Calculated properties

Li-doped m-HfO2 (P21/c), 6.25 cat% Li, with 4.69% compensating O vacancies (zero external stress, random alloy modelled by one Hf30Li2O61 SQS) was studied in HSE06 hybrid DFT (remark: not checked against measurements), where its computed E_g (counting any defect levels) equals 5.34 eV. Within HSE06 on r2SCAN+rVV10 geometries, Y-doped wurtzite AlN with Y on 8.33% of cation sites ((0001)-oriented film at -2% epitaxial strain, biaxial, one Al44Y4N48 special quasirandom structure, uniform switching through the hexagonal layered (h-BN-type) phase) is found to have a computed E_g (at the transition state) of 3.94 eV. Within HSE06 on r2SCAN+rVV10 geometries, ZB AlN containing 12.5% beryllium and 12.5% tin (cation basis) (zero external stress, random alloy modelled by one Al36Be6Sn6N48 SQS) (remark: this method missed its lab check) is found to have a computed E_g (counting any defect levels) of 3.75 eV. Within DFT-LDA, a CuGaP2Se6 monolayer with the CuInP2S6 prototype structure (polarization up, relaxed from polar initial positions) (remark: not checked against measurements; another form is lower than the polar one) is found to have a computed E_g of 0.91 eV. Within HSE06 hybrid DFT, Co-doped wurtzite ZnO with Co on 4.17% of cation sites (zero external stress, random alloy modelled by one Zn46Co2O48 SQS) (remark: this method missed its lab check) is found to have a computed E_g (counting any defect levels) of 2.03 eV. perovskite BaTiO3 with 1 Zn and 2 Nb both substituting for Ti per 8 formula units (most stable configuration found, cell and ions fully relaxed, Cm symmetry) was studied in HSE06 on r2SCAN+rVV10 geometries (remark: not checked against measurements), where its computed E_g equals 3.42 eV. Within HSE06 on r2SCAN+rVV10 geometries, Li-doped wurtzite ZnO with 8.33% cation substitution and compensating O vacancies on 4.17% of O sites (zero external stress, random alloy modelled by one Zn44Li4O46 SQS) (remark: this method missed its lab check) is found to have a computed E_g (counting any defect levels) of 2.50 eV. Within r2SCAN meta-GGA, Ca-doped zinc-blende ZnS (4.17% of cations replaced) (zero external stress, random alloy modelled by one Zn46Ca2S48 SQS) (remark: the same calculation in HSE06 missed its lab check) is found to have a computed E_g (counting any defect levels) of 2.71 eV. antipolar orthorhombic (Pbca) ZrO2 with Al on 12.5% of the cation sites and compensating vacancies on 3.12% of the O sites, with the dopants clustered on neighbouring sites (fully relaxed Zr28Al4O62 supercell) was studied in HSE06 on r2SCAN+rVV10 geometries (remark: not checked against measurements), where its computed E_g (counting any defect levels) equals 5.18 eV. ZrO2:Zn (Pca2₁, 3.12% cation-site substitution, 1.56% of O sites vacant for charge balance) (Zr31ZnO63 SQS (one configuration), (001) film strained biaxially by -2%, collective polarization reversal, o-t-o path) was studied in HSE06 on r2SCAN+rVV10 geometries, where its computed E_g (at the transition state) equals 5.30 eV. Within DFT-LDA, t-Hf0.25Zr0.75O2:Mg (P42/nmc) with 3.12% Mg on the cation sublattice and 1.56% charge-compensating V_O on the O sublattice (zero external stress, random alloy modelled by one Zr24Hf7MgO63 SQS) (remark: not checked against measurements) is found to have a computed E_g (counting any defect levels) of 3.94 eV. Within HSE06 on r2SCAN+rVV10 geometries, ferroelectric orthorhombic (Pca2_1) ZrO2 with 3.12% uncompensated oxygen vacancies (per O site) ((001) film at +2% biaxial strain, Zr32O62 cell, lowest unconstrained path found for polarization reversal in 32 formula units) is found to have a computed E_g (at the transition state) of 2.09 eV.